According to r2SCAN+rVV10, orthorhombic Bi3C2La7 (Cmmm) has a V/N of 28.9 Å^3/atom.

According to r²SCAN, Zr3NiPtAuZn3 (P-6) has a modulus of rigidity of 57.6 GPa, a tensile modulus of 153 GPa, a Poisson's ratio of 0.33, a calculated density of 10 g/cm³, a bulk modulus B of 146 GPa and a universal elastic anisotropy (A_U) of 0.54.

According to r²SCAN, monoclinic Na2CaIrO4 (sodium calcium iridium oxide) (P2/m) has a formation energy per atom of -1.80 eV atom⁻¹.

At the r²SCAN level, orthorhombic SrAcAl3O7 (strontium actinium aluminum oxide) (Cmm2) shows a formation energy per atom of -3.45 eV atom⁻¹.

At the r²SCAN level, hexagonal AcMnCuH6 (actinium manganese copper hydride) (P-6m2) shows a first-neighbor distance r(Mn–H) of 1.72 Å, a first-neighbor distance r(Cu–H) of 1.76 Å and a first-neighbor distance r(Ac–H) of 2.62 Å.

At the r²SCAN level, trigonal TaNb3Ga2B2 (tantalum niobium gallium boride) (P3m1) shows a reflectance at 450 nm of 48 %, a reflectance at 550 nm of 45 %, a reflectance at 633 nm of 47 % and a reflectance at 650 nm of 48 %.

At the r²SCAN level, tetragonal Ag4P8Si (I4_1/a) shows a m_e* (DOS) of 0.55 mₑ, an effective conduction band density of states (300 K) of 1e+19 cm^-3, a ΔE to next CB of 0.37 eV, an effective mass of a hole (m*_h) of 0.79 mₑ, a valence-band density-of-states effective mass of 3.5 mₑ and a hole effective density of states (Nv) at 300 K of 1.6e+20 cm^-3.

At the r2SCAN + SOC level, trigonal Ba2BrClH2O2 (P3m1) shows a spin splitting of the valence band of 0.00 meV and a conduction-band spin splitting of 0.00 meV.

At the r²SCAN level, orthorhombic CaLaCu2Ge4 (calcium lanthanum copper germanide) (Amm2) shows an optical dielectric constant (real part, 633 nm) of 0.39 and an imaginary dielectric function ε_2(633 nm) of 17.

According to r²SCAN, tetragonal La-Au-Zn-Ga compound LaAuZnGa2 (I-4m2) has an average volume of lanthanum atoms by Bader partitioning of 22.7 Å³, an average volume of gold atoms by Bader partitioning of 24.8 Å³, an average volume of zinc atoms by Bader partitioning of 16.6 Å³ and an average volume of gallium atoms by Bader partitioning of 18.3 Å³.

At the HSE06 level, Mg3CrAu12 (P4/mmm) shows a calculated energy gap of 0.00 eV.

At the r²SCAN level, Na3PdAs3 (C2/m) shows a formation energy per atom of -0.51 eV atom⁻¹.

According to r²SCAN, orthorhombic CaFe2Si3 (calcium iron silicide) (Cmcm) has an electric field gradient V_zz at Ca of -1.59 ×10²¹ V/m², a (V_xx − V_yy)/V_zz at the Ca site of 0.34, a Ca quadrupolar coupling constant C_Q (absolute value) of 1.57 MHz, a highest Ca NQR frequency of 0.332 MHz, an electric field gradient V_zz at Fe of 1.73 ×10²¹ V/m² and a (V_xx − V_yy)/V_zz at the Fe site of 0.67.

According to r²SCAN, La3Rh4Pb13 (Pm-3n) has an electronic density of states N(E_F) with SO coupling of 0.39 per eV per atom.

According to r²SCAN, orthorhombic Y3Fe2Ge7 (yttrium iron germanide) (Cmmm) has a first-neighbor distance r(Fe–Ge) of 2.31 Å and a first-neighbor distance r(Y–Ge) of 2.97 Å.

According to r2SCAN+rVV10, Sr2LaInSe4 (P2/m) has a m_e* (DOS) of 0.77 mₑ, an effective conduction band density of states (300 K) of 1.7e+19 cm^-3, a ΔE to next CB of 1.23 eV, an effective mass of a hole (m*_h) of 0.45 mₑ, a valence-band density-of-states effective mass of 0.48 mₑ and a hole effective density of states (Nv) at 300 K of 8.4e+18 cm^-3.

At the r²SCAN level, rhombohedral Sc-Au-Zn-Sn compound Sc2Au4ZnSn (R-3m) shows a width of the hyperbolic region of 0.00 eV and a mean imaginary part of the interband dielectric function from 800 to 2500 nm of 44.

At the r2SCAN shifted to the HSE06 gap + SOC level, Cs2TlZrOF5 (I4mm) shows a direct-transition absorption onset at α = 1 × 10⁴ cm⁻¹ of 5.25 eV, a calculated energy difference ΔE (absorption onset minus band gap) of 0.18 eV, a direct-transition absorption onset at α = 10 × 10⁴ cm⁻¹ of 5.33 eV, a coefficient of direct absorption for 589 nm light of 0.00 per μm and an ideal solar cell efficiency for a 0.5 μm thick absorber with direct absorption only of 0.0 %.

According to r2SCAN+rVV10, triclinic C19H12ClF3O3 (P-1) has a calculated minimum direct energy gap of 2.25 eV.

At the r2SCAN+U shifted to the HSE06 gap level, Ba3FeF9 (Pnma) shows a direct-transition absorption onset at α = 1 × 10⁴ cm⁻¹ of 5.71 eV, a calculated energy difference ΔE (absorption onset minus band gap) of 0.44 eV, a direct-transition absorption onset at α = 10 × 10⁴ cm⁻¹ of 6.81 eV, a coefficient of direct absorption for 589 nm light of 0.00 per μm and an ideal solar cell efficiency for a 0.5 μm thick absorber with direct absorption only of 0.0 %.

According to r²SCAN, tetragonal Ti-V-Fe-Ru compound TiVFeRu (P4mm) has an imaginary part of the interband dielectric function at 0.5 eV of 56, an imaginary part of the interband dielectric function at 0.75 eV of 34, an imaginary part of the interband dielectric function at 1 eV of 43, an imaginary part of the interband dielectric function at 1.25 eV of 40, an imaginary part of the interband dielectric function at 1.5 eV of 30 and an imaginary part of the interband dielectric function at 2 eV of 29.

According to r2SCAN+rVV10, orthorhombic Cs2NaTlAs2 (cesium sodium thallium arsenide) (Ibam) has a band center ε_4s − E_VBM of occupied As states of -9.56 eV, an As 4p PDOS per atom integrated over occupied states of 4.2 and a band center ε_4p − E_VBM of occupied As states of -1.24 eV.

At the r²SCAN level, tetragonal Sr2Pt4ZnAs3 (strontium platinum zinc arsenide) (P-4m2) shows a spectral position of the reflectivity minimum of 420 nm and a R_min at the reflectivity dip of 32 %.

According to r²SCAN, Ba2Zn4Ga3Sn (P-4m2) has a calculated fundamental gap including spin–orbit effects of 0.00 eV.